{"compound": "Ti4CrAlN2", "space_group": "P-6m2", "system": "V_{Al}^{0} center, 32-atom simulation cell, with respect to the elemental phases", "method": "SevenNet-l3i5 (machine-learned potential)", "E_f [eV]": 2.54}
{"compound": "Sr4Te3", "space_group": "R-3m", "system": "Te_{i}^{0} center, Sr-rich limit, 28-atom supercell", "method": "MACE-MPA-0+D3(BJ) (machine-learned potential)", "E_f [eV]": -0.37}
{"compound": "Y3Sc2InN6", "space_group": "P4mm", "system": "V_{Y}^{0} center (site 2 of 3), 48-atom simulation cell, with respect to the elemental phases", "method": "PET-OMat-S (machine-learned potential)", "E_f [eV]": 7.98}
{"compound": "Ca2Y2Au3", "space_group": "R-3m", "system": "V_{Y}^{0} center, 28-atom simulation cell, with respect to the elemental phases", "method": "r2SCAN meta-GGA", "E_f [eV]": 1.87}
{"compound": "Ti5ZnAl4", "space_group": "P4/mmm", "system": "V_{Ti}^{0} center (site 1 of 3), 40-atom simulation cell, with respect to the elemental phases", "method": "MACE-MPA-0 (machine-learned potential)", "E_f [eV]": 1.91}
{"compound": "Cd2ZnS3", "space_group": "Pmn21", "system": "V_{Cd}^{0} center (site 2 of 2), 24-atom simulation cell, with respect to the elemental phases", "method": "r2SCAN+rVV10", "E_f [eV]": 4.42}
{"compound": "Ni8Si", "space_group": "I4/mmm", "system": "neutral H interstitial, 27-atom cell, Ni-rich", "method": "MS-B86bl", "remark": "doubtful: it includes the strain energy of another functional's geometry", "E_f [eV]": 0.25}
{"compound": "In3Ga5Sb8", "space_group": "P3m1", "system": "neutral Sb vacancy (site 8 of 8), 48-atom cell, from the pure elements", "method": "DFT (PBEsol)", "remark": "doubtful", "E_f [eV]": 1.63}